DFT results

DFT (r2SCAN) gives MgZrCuZn (F4̄3m) an unscreened Drude plasma energy of 5.08 eV, a first (lowest) plasmon energy of 13.80 eV, an interband absorption edge of 0.36 eV, a plasmonic quality factor −ε1/ε2 at 633 nm of 0.12, an opaque-surface solar absorptance α_sol of 44 % and a visible light transmission (VLT) through a 10 nm film of 29 %.

DFT (r2SCAN) predicts that CaC2 (I4/mmm) has a r2SCAN-calculated gap in the absence of spin-orbit effects of 1.66 eV.